First-principles data

r2SCAN gives the (10-12) surface of Ti4SiN3 (P63/mmc) an E$_{vac}$ − E$_{F}$ of 3.4 eV.

r2SCAN+U gives monoclinic perovskite MnBiO$_{3}$ (C2/c, No. 15) a ρ of 8.41 g/cm^3 and a decomposition energy (negative if stable) of 21 meV/atom. Experimentally, MnBiO3 (perovskite) has a density of 8.43 g/cm³ (from unit-cell volume).